formula; space group; system; functional; remark; result
ordered Cs1.5Rb1.5Au2I; C2/m; -; DFT-PBEsol; -; formation energy from the elements -0.60 eV per atom
HgSbOSe; C2; -; TM; -; hole effective mass (harmonic mean over directions) 0.589 m_0
IrAg7; Fm-3m; -; DFT-HSE06; -; softest optical mode frequency at q = 0 (negative if unstable) 75.25 cm⁻¹
Zn6SeSTe4; I222; -2.4% biaxial strain in the (010) plane, other dimensions held; PET-OMat-S+D3(BJ) (machine-learned potential); -; softest optical mode frequency at q = 0 (negative if unstable) 49.45 cm⁻¹
PbSnS2; R-3m; -; DFT-PBEsol; without LO-TO splitting; highest Γ-point phonon frequency 227 cm⁻¹
powellite (CaMoO4); -; +1.5% uniaxial strain along [110]; DFT-r2SCAN; -; softest optical mode frequency at q = 0 (negative if unstable) 115.3 cm⁻¹
RbKO; R-3m; -; AM05; -; m_e* 0.39 m_0
Al3GaPNAs2; Amm2; -; HISS; -; calculated band gap E_g 0.23 eV
Cs2KRhCl6; Fm-3m; -; PET-OMat-S (machine-learned potential); without LO-TO splitting; highest Γ-point phonon frequency 302 cm⁻¹
AgBiF4; I41/amd; -; DFT-PBEsol; -; "elastic stiffness constant C13 62.49 GPa; elastic stiffness constant C33 135.1 GPa; elastic stiffness constant C44 21.28 GPa; Voigt-Reuss-Hill Poisson ratio ν_VRH 0.378; polycrystalline longitudinal sound velocity 3.886 km/s; polycrystalline transverse sound velocity 1.723 km/s"
BaSnSSe; Pmm2; -; AFQMC; -; cohesive energy (E_coh) 4.142 eV per atom
Li2AlO2F; P-3m1; -; DFT-HSE06; -; calculated direct band gap 8.785 eV
Ir3Au; R-3m; +2% biaxial strain in the (0001) plane, other dimensions held; DFT-r2SCAN; -; "average nearest-neighbor distance 2.721 angstrom; shortest Ir–neighbor distance in the first coordination shell 2.691 angstrom; largest Ir–ligand distance in the first coordination shell 2.898 angstrom"
ordered InAs0.8Sb0.2; I-4m2; -; GFN1-xTB (tight binding); -; average volume per atom 29.4 Å3/atom
BaSr2Pd6Sn3; C2/m; -; DFT-PBEsol; -; incompressibility 61 GPa
PbTaNbO6; Cm; -; DFT-r2SCAN; -; m_e* 1.17 m_0
In3AlN3Sb; Pmm2; -; DFT-PBEsol; without LO-TO splitting; highest Γ-point phonon frequency 564 cm⁻¹
Sn2MnO4; P42/mbc; -; DFT-PBEsol; not the ground state; average volume per atom 14.2 Å3/atom
ordered PbGe0.25Sn0.75; P-43m; -; DFT-r2SCAN; -; DOS near E_F (about ±0.2 eV) 0.147 states/eV per atom
LiLa2FeO6; R-3; -; PBEsol+SOC; not the ground state; magnetic moment per atom 0.30 Bohr magnetons per atom
TiMo; Amm2; -; DFT-PBEsol; -; average volume per atom 15.5 Å3/atom
MgNi2Al; P4/mmm; +0.75% uniaxial strain along [110]; DFT-r2SCAN; -; mean transverse strain ε_trans -0.235 %
MgAgSeSO6; Cm; -; r²SCAN+D3(BJ); doubtful: the cell and its end members may not have kept one structure; enthalpy of mixing ΔH_mix from the C2/m end members MgAgSe2O6 and MgAgS2O6 38.23 meV/atom
KSnF3; P21/m; -; DFT-r2SCAN; doubtful: two programs disagree under PBEsol; lattice parameter c 7.741 angstrom